Calculated properties

With r2SCAN, we obtain for the (112) surface of CoPtSi (Pnma) an E_vac − EF of 4.83 eV. Calculations on a (1 0 0)-oriented Al2Cu2LaO10Sr3 surface (P21, monoclinic) with r2SCAN yield an E_vac − EF of 4.71 eV. Calculations on a (0 1 2)-oriented AlB6MgY surface (Pmma, orthorhombic) with r2SCAN yield an E_vac − EF of 3.61 eV. With r2SCAN, we obtain for a (01-11)-oriented Ga2GePt2 surface (P-3m1, trigonal) an E_vac − EF of 4.44 eV.